{"compound": "ordered Ga0.6Al0.4P0.2Sb0.8", "space_group": "#44", "system": "(100) facet, 8.5 Å slab", "method": "PBE", "remark": "doubtful: it includes the strain energy of another functional's geometry", "surface energy [J/m2]": 0.49}
{"compound": "Al3Mo3SiGe2", "space_group": "#5", "method": "PBE", "calculated band gap [eV]": 0.00}
{"compound": "iridium", "system": "neutral O_i, 27-atom supercell", "method": "PBE", "density of states within about 0.4 eV of the Fermi level [states/eV per atom]": 0.965}
{"compound": "GaAl2P2As", "space_group": "#156", "system": "(11-20) facet, 3.9 Å slab", "method": "LDA", "surface energy [J/m2]": 0.80}